Simulation summary

Crystal; Symmetry; System; Method; Remark; Result; expt.
MgFeO₂; R3̄m, No. 166; -; PBEsol; -; "unit cell dimension a 2.951 Å; c lattice constant 14.96 Å; crystal density 4.951 g/cm^3; mean nearest-neighbour (NN) spacing 2.094 Å; smallest interatomic separation 2.076 Å"; -
TaWSSe₃; P3m1, No. 156; -; PBE+D3(BJ); -; "unit cell dimension a 3.322 Å; c lattice constant 12.52 Å"; -
FeCoNi; I4mm, No. 107; Pt_Co, 1 in 9; PBEsol; -; "unit cell dimension a 2.474 Å; c lattice constant 10.68 Å; mean dopant–neighbour distance over the 12 closest atoms 2.531 Å; per-atom volume change ΔV/V_0 2.066 %"; -
Ge₃Si; P3m1, No. 156; As_Si (site 1 of 2), 1 in 8; PBEsol; -; "unit cell dimension a 3.992 Å; c lattice constant 12.95 Å; mean dopant–neighbour distance over the 4 closest atoms 2.515 Å; per-atom volume change ΔV/V_0 0.952 %"; -
V₃Si; P4₂/mmc, No. 131; Ta_V (next to 4 Si and 10 V), under +1.5% of biaxial strain in the (001) plane, 4.17% Ta; PBEsol; -; "unit cell dimension a 4.721 Å; c lattice constant 4.615 Å; mean dopant–neighbour distance over the 14 closest atoms 2.753 Å; per-atom volume change ΔV/V_0 0.844 %"; -
HfZrO₄; Pmmn, No. 59; Y_Zr, 1 in 8; PBEsol; -; "unit cell dimension a 3.594 Å; cell length b 3.589 Å; c lattice constant 10.34 Å; mean dopant–neighbour distance over the 4 closest atoms 2.207 Å; per-atom volume change ΔV/V_0 0.894 %"; -
SiGe₃S₄Se₄; P1, No. 1; -; LDA; -; "unit cell dimension a 6.041 Å; cell length b 6.062 Å; c lattice constant 7.807 Å"; -
Ti₃NiSi₄; Pm, No. 6; Ge_Si (10-fold site), 6.25% Ge; PBEsol; -; "unit cell dimension a 4.966 Å; cell length b 3.931 Å; c lattice constant 5.820 Å; mean dopant–neighbour distance over the 10 closest atoms 2.616 Å; per-atom volume change ΔV/V_0 0.257 %"; -
rock-salt TiC; Fm-3m; B substituting for C, 1 in 16; r²SCAN; -; "unit cell dimension a 4.344 Å; mean dopant–neighbour distance over the 6 closest atoms 2.210 Å; per-atom volume change ΔV/V_0 0.752 %"; -
Al₂CO; P6̄m2, No. 187; Ti_Al (next to 3 C and 2 O), 1 in 16; PBEsol; -; "unit cell dimension a 3.479 Å; c lattice constant 4.080 Å; mean dopant–neighbour distance over the 5 closest atoms 2.059 Å; per-atom volume change ΔV/V_0 1.104 %"; -
β-GaS; P63/mmc; Sn substituting for Ga, under +1% of biaxial strain in the (0001) plane, 1 in 16; PBE+D3(BJ); -; "unit cell dimension a 3.642 Å; c lattice constant 15.48 Å; mean dopant–neighbour distance over the 4 closest atoms 2.588 Å; per-atom volume change ΔV/V_0 0.555 %"; -
SrHfZn₄Sb₄; P2/m, No. 10; -; PBEsol; -; "unit cell dimension a 6.767 Å; cell length b 4.773 Å; c lattice constant 7.153 Å; lattice angle β of the conventional cell 91.94 deg"; -
CoNiSi₄; R3̄m, No. 166; -; PBEsol; -; "unit cell dimension a 3.769 Å; c lattice constant 18.51 Å; crystal density 5.032 g/cm^3; mean nearest-neighbour (NN) spacing 2.291 Å; smallest interatomic separation 2.276 Å"; -
CaZn₂Si₂; Imm2, No. 44; -; PBE; -; "unit cell dimension a 4.086 Å; cell length b 4.368 Å; c lattice constant 10.33 Å"; -
Hg₂GeO₄; Fddd, No. 70; ultrathin sheet, 1 layer; PBE+D3(BJ); doubtful; "unit cell dimension a 5.690 Å; cell length b 11.51 Å"; -
Cs₂SiF₆; Fm3̄m, No. 225; -; r²SCAN; -; "unit cell dimension a 8.885 Å; crystal density 3.863 g/cm^3; mean nearest-neighbour (NN) spacing 2.030 Å; smallest interatomic separation 1.700 Å"; a = 8.88 Å (K2PtCl6 type)
HfTi₃NbN₅; Imm2, No. 44; -; r²SCAN; -; "unit cell dimension a 3.067 Å; cell length b 4.348 Å; c lattice constant 15.35 Å; crystal density 7.868 g/cm^3; mean nearest-neighbour (NN) spacing 2.145 Å; mean separation ⟨d⟩ between titanium and its 6 closest neighbors 2.163 Å"; -
CdHg2Se3; P3m1; -; PBEsol; -; "unit cell dimension a 4.336 Å; c lattice constant 10.60 Å; crystal density 7.221 g/cm^3; mean nearest-neighbour (NN) spacing 2.651 Å; smallest interatomic separation 2.644 Å"; -
FeCoNi₂; Pmm2, No. 25; -; PBE; -; "unit cell dimension a 2.494 Å; cell length b 3.518 Å; c lattice constant 5.062 Å; crystal density 8.679 g/cm^3; mean nearest-neighbour (NN) spacing 2.480 Å; smallest interatomic separation 2.472 Å"; -
AuAg9In2; P4/mmm; Al substituting for In, 1 in 4; r²SCAN; -; "unit cell dimension a 4.168 Å; c lattice constant 12.26 Å; mean dopant–neighbour distance over the 12 closest atoms 2.894 Å; per-atom volume change ΔV/V_0 -1.582 %"; -
Hf₂Ta₃Nb₃C₈; Cm, No. 8; O_C (site 1 of 8), 6.25% O; r²SCAN; -; "unit cell dimension a 20.91 Å; cell length b 3.190 Å; c lattice constant 5.525 Å; mean dopant–neighbour distance over the 6 closest atoms 2.355 Å; per-atom volume change ΔV/V_0 -0.010 %"; -
CoNi4Si10; Immm; -; PBE; -; "unit cell dimension a 3.837 Å; cell length b 5.396 Å; c lattice constant 19.19 Å"; -
GaInN₂; R3̄m, No. 166; Mg_In, 1 in 7; PBE; -; "unit cell dimension a 3.158 Å; c lattice constant 15.52 Å; mean dopant–neighbour distance over the 6 closest atoms 2.304 Å; per-atom volume change ΔV/V_0 -1.447 %"; -
CsCl-type KBr; -; -; PBE; -; "unit cell dimension a 4.041 Å; crystal density 2.996 g/cm^3; mean nearest-neighbour (NN) spacing 3.499 Å; mean separation ⟨d⟩ between potassium and its 8 closest neighbors 3.499 Å"; KBr (rocksalt, Fm-3m): density = 2.75 g/cm³